Computed values

1. diamond(100)-(2×1):H, one H per dimer carbon atom, etch step (*C)2(*CH)CH + CH3(g) → (*C)2(*CH)C• + CH4(g) (CH3• taking H), 1.01 nm² supercell: rev-vdW-DF2//r2SCAN+rVV10 (remark: r2SCAN+rVV10 missed its lab check on barriers; semilocal DFT tends to lower or remove radicals' barriers) ΔE‡ relative to the adsorbed reactants 0.30 eV, E_TS (relative to separated reactants) 0.18 eV, E(TS) − E(adsorbed products) 0.46 eV
2. monoclinic ZrO2 in P2_1/c, carbon–niobium defect pair (C_O–Nb_Zr), charge -2, spin 1/2, on the O site with 4 Zr at a mean 2.21 Å, about C1 symmetry, nucleus: Zr with 6 O at 2.08 to 2.30 Å and 1 C at 2.15 Å, 3.3 Å from the atom with the most spin: r2SCAN on HSE06 geometries (remark: hardly checked against measurements for such a metal; the isotropic part lacks core polarization; in a test radical the isotropic part was over 25% off the all-electron value) Zr-91 spin-dipolar hyperfine constant A_dip (A∥ = A_iso + 2A_dip) 0.46 MHz
3. Ge in Fd-3m, substitutional O on the Ge site at the (111) intrinsic stacking fault, 0 charge state, referenced to the corresponding site in the bulk: r2SCAN (VASP) (remark: not checked against measurements) site energy at 0.4 Å from the fault center (hexagonal stacking) -0.135 eV, site energy at 2.9 Å from the fault center (hexagonal stacking) -0.023 eV, segregation energy in a cubic-stacked layer 3.7 Å from the fault centre -0.085 eV, segregation energy in a cubic-stacked layer 10.3 Å from the fault centre -0.001 eV
4. zinc-blende SiGe, phosphorus–vacancy defect pair (P_Si–V_Ge), ordered alloy, total magnetic moment 1 μB for q = 0 and 0 μB for q = -1: HISS (remark: the same atoms are lower as another defect; such values missed their lab check) vertical emission energy for radiative electron capture at charge state 0 0.21 eV, vertical optical ionization energy, electron to the conduction band, initial charge state -1 1.00 eV, classical (Franck-Condon) emission energy for radiative hole capture at charge -1 0.35 eV, vertical valence-band-to-defect transition energy, initial charge 0 1.14 eV
5. aqueous cleavage of the Ge-O bond of Ge(GeH3)3-OGeH3 (a cluster model of germanium's native oxide) by acid hydrolysis with H3O⁺, associative attack at 1 molar etchant, with 3 more water molecules included explicitly: ωB97M-V/SMD//B3LYP-D4 (remark: this method missed its lab check; rough, as its top isn't a saddle) gas-phase electronic term ΔE‡_gas of the Gibbs energy of activation at 25 °C -33.6 kJ mol⁻¹, solvation part of ΔG_act (continuum model, T = 25 °C) -2.6 kJ mol⁻¹, ΔZPE term of the free-energy barrier ΔG‡ at 25 °C 8.2 kJ mol⁻¹, thermal enthalpy component of the free energy barrier at 25 °C 0.1 kJ mol⁻¹, −TΔS contribution to ΔG‡ at 25 °C 57.3 kJ mol⁻¹
6. isolated Ir adatom on Au(111) at an A step (square microfacet): transition-state theory on RPBE with r2SCAN+rVV10's prefactor (remark: the same calculation in r2SCAN+rVV10 missed its lab check on barriers; the adatom is metastable, as it's lower once it enters or rearranges the surface) k_hop,down per path (T = 25 °C) 30 s⁻¹, k_hop,down per path (T = 100 °C) 4700 s⁻¹, k_hop,down per path (T = 250 °C) 1.5e+06 s⁻¹, k_hop,down per path (T = 400 °C) 3.8e+07 s⁻¹
7. first transition state in the aqueous cleavage of the Si-N bond of Si(NH2)2-NH in the ring Si(NH2)2NH(SiH2NH)3 (a cluster model of silicon nitride) by HF2⁻, 3 further explicit waters, etchant at 1 mol/L, associative path; at this point: Si-F forms: B3LYP-D4/C-PCM distance between the central Si and the leaving N 1.712 angstrom, magnitude of the imaginary frequency ν‡ 142 cm^-1, bond-forming Si–F distance 2.414 angstrom, angle θ between the incipient bond and the bond to the leaving group (LG) 79 degrees
8. wurtzite AlN in P6_3mc, sulfur–vacancy defect pair (S_N–V_Al), total magnetization (μB): 2 for q = 0, 1 for q = -1, metastable minimum for q = -1: HISS (remark: such barriers missed their lab check, and real ones can be far lower) Marcus activation energy for hole capture by the defect in charge state -1 0.81 eV
9. elementary step *AlH2(N(CH3)2) → *AlH2 + *N(CH3)2 on the Al termination of NiAl(100): optB88-vdW//rev-vdW-DF2 (remark: the same calculation in rev-vdW-DF2 missed its lab check) activation energy (E_a) relative to the adsorbed reactant state 0.88 eV, E_TS − E(gas-phase reactant) -2.19 eV
10. wet-etch reaction in which aqueous HF2⁻ breaks the Ge-Ge bond of germanium modeled as a GeH2(GeH3)-GeH3 cluster, direct reaction in 1 M etchant without forming an adduct, 2 extra explicit solvent waters: ωB97M-V/SMD//B3LYP-D4 (remark: this method missed its lab check; a lower path may exist; ωB97M-V's barriers for Ge and SiGe are far above those from measured etch rates) gas-phase electronic term ΔE‡_gas of the Gibbs energy of activation at 25 °C 56.5 kJ mol⁻¹, solvation part of ΔG_act (continuum model, T = 25 °C) 47.0 kJ mol⁻¹, ΔZPE term of the free-energy barrier ΔG‡ at 25 °C -2.7 kJ mol⁻¹, thermal enthalpy component of the free energy barrier at 25 °C 5.1 kJ mol⁻¹, −TΔS contribution to ΔG‡ at 25 °C 39.9 kJ mol⁻¹
11. Si-O bond cleavage in Si(OH)2-O of ring Si(OH)2O(SiH2O)3 by H3PO4 with H3O⁺ in water (SiO2 cluster model), explicit solvation by 3 extra waters, 1 molar etchant in preassociated form, associative channel, distinct from the lowest channel identified: ωB97M-V/SMD//B3LYP-D4 (remark: this method missed its lab check) activation free energy at 25 °C (largest rise from the reactants or any earlier minimum) 73.7 kJ mol⁻¹
12. non-crystalline In-Zn oxide of metal composition In:Zn = 1:2, O atom (bonded to 1 In and 3 Zn at 1.90 to 2.26 Å), melt-quench model no. 6, without defects: LAK on r2SCAN geometries (remark: such values missed their lab check; a learned potential made the glass) NQCC C_Q for ¹⁷O -2.01 MHz
13. aqueous cleavage of the Si-O bond of Si(NH2)3-OSiH3 (a cluster model of silicon oxynitride) by HO2⁻ (keeping its O-O bond), associative attack at 1 molar etchant, with 3 more water molecules included explicitly: r2SCAN-D4/SMD//B3LYP-D4 (remark: this method missed its lab check) G(reactant complex) − G(separated reactants) at 25 °C 10.4 kJ mol⁻¹, ΔG‡(TS1) vs. separated reactants (Si–O formation + H transfer, 25 °C) 48.4 kJ mol⁻¹, Gibbs free energy of the first intermediate (adduct) relative to the separated reactants at 25 °C 7.3 kJ mol⁻¹, free energy of the hydrogen-transfer transition state TS2 with respect to the isolated reactants at 25 °C 6.9 kJ mol⁻¹, G_rel of intermediate 2 (adduct, 25 °C, reference: reactants at infinite separation) -20.8 kJ mol⁻¹, Gibbs energy of the third activated complex (Si-O bond forming) minus the summed Gibbs energies of the individual reactants at 25 °C 42.2 kJ mol⁻¹
14. adsorbate-free Cu(111), one impact of a neutral 25 eV F atom, 0° incidence along the surface normal, b = 0.71 Å and b = 1.90 Å for two top-layer Cu atoms, T_s = 0 K: RPBE molecular dynamics (remark: not checked against measurements; one trajectory, not a mean) maximum depth d_max of F below the topmost host atom (negative above it) -0.52 angstrom, peak recoil energy among slab atoms 10.07 eV
15. CH3C adlayer on the Al-terminated Ni2Al3(10-11) surface, 1.21 nm² surface supercell: optB88-vdW//rev-vdW-DF2 (remark: not checked against measurements; the surface itself rearranges) integral formation energy per adsorbate at 9.1 nm⁻², CH4(g)/H2(g) references 2.04 eV
16. dissociation of adsorbed Rh(cod)(Cp) into adsorbed Rh(cyclo[CCHCHCHCH])(cod) and adsorbed H on Rh(100), cod: 1,5-cyclooctadiene: harmonic transition-state theory on optB88-vdW//rev-vdW-DF2 (remark: the same calculation in rev-vdW-DF2 missed its lab check on barriers) lg(k_fwd/s⁻¹) at 200 °C 5.6, lg(k_fwd/s⁻¹) at 300 °C 6.9, lg(k_fwd/s⁻¹) at 400 °C 7.7, log10 of the reaction probability per gas-surface collision at 300 °C 0.0
17. aqueous [WO(C6H4O2)(OH)(H2O)2], distorted octahedral, doublet, ligand bound by 2 phenolic O; ligand, in any protonation state: catecholate: ωB97M-V/SMD//B3LYP-D4 with no outer waters HOMO energy level (E_HOMO) -7.932 eV, ε_LUMO (orbital may be diffuse) 0.423 eV, continuum solvation energy -167.8 kJ mol⁻¹, total dipole μ_tot 13.00 D
18. hexagonal La2O3 in P-3m1, chromium-on-lanthanum substitution, charge -2, spin 5/2, about C1 symmetry, nucleus: La with 8 O at 2.35 to 2.92 Å, 5.52 Å from the atom with the most spin: HSE06 (remark: hardly checked against measurements for such a metal; this charge is never the stable one; the ground state is unsure; the isotropic part lacks core polarization) eigenvalue of the ¹³⁹La hyperfine interaction tensor with the smallest absolute value 1.98 MHz, intermediate-magnitude principal value of the ¹³⁹La hyperfine tensor 2.02 MHz, principal ¹³⁹La hyperfine coupling of largest magnitude 2.79 MHz
19. dissociation of adsorbed SiCl2CH3 to adsorbed CH3 and SiCl2 on Si-terminated HfSi(210) (lattice constants b < c < a): harmonic transition-state theory on rev-vdW-DF2 (remark: this method missed its lab check on barriers) lg(k_fwd/s⁻¹) at 200 °C -0.8, lg(k_fwd/s⁻¹) at 300 °C 1.6, lg(k_fwd/s⁻¹) at 400 °C 3.3, log10 of the backward rate constant in site⁻¹ s⁻¹ at 300 °C and unit coverages 8.8
20. non-crystalline Ga-Zn oxide of metal composition Ga:Zn = 5:1, Ga atom (with a share of the trapped electrons; neighbours O at 1.92, 1.92, 1.93 and 2.33 Å; nearest metal Ga at 2.41 Å; 1.76 Å from the defect) at an O vacancy (charge 0; the missing O was bonded to 3 Ga and 1 Zn; nearest metals Ga at 1.4 Å, Ga at 1.8 Å, Zn at 2.6 Å, Ga at 2.8 Å and Ga at 3.5 Å): LAK ΔSCF on r2SCAN geometries (remark: not checked against measurements; a learned potential made the glass; includes a lasting rearrangement of the glass) Ga 2p chemical shift in binding energy, referenced to the average of all Ga sites in the defect-free film -0.71 eV
21. dissociation step Co(CO)4(ad) → Co(CO)3(ad) + CO(ad) on Al/Co-terminated CoAl(110) precovered with 17.6 × 10¹⁴ Co atoms/cm², 0.91 nm² surface supercell: rev-vdW-DF2 (remark: this method missed its lab check on clean surfaces' barriers) E_TS − E(gas-phase reactant) -4.07 eV
22. rutile TiO2 in P42/mnm, Zn on Ti's site: HSE06 Zn–O nearest-neighbour bond length for charge 0 1.97 angstrom, Zn dopant offset from the lattice site at q = 0 0.21 angstrom
23. polar orthorhombic HfO2 in Pca2_1, magnesium–nitrogen defect pair (Mg_Hf–N_O), charge +2, spin 1/2, on the O site with 3 Hf at a mean 2.10 Å, about C1 symmetry, nucleus: O with 4 Hf at 2.12 to 2.28 Å, 2.55 Å from the atom with the most spin: r2SCAN on HSE06 geometries (remark: the electron may be partly the host's own) C_Q(¹⁷O) -1.44 MHz, site spin magnetisation (Voronoi-cell integration) 0.017 electrons
24. gas-phase dissociative electron attachment e⁻ + W(O)Et4 → WEt4 + O⁻: ωB97M-V//ωB97X-D3(BJ) (remark: not checked against measurements) 0 K thermochemical threshold energy 4.86 eV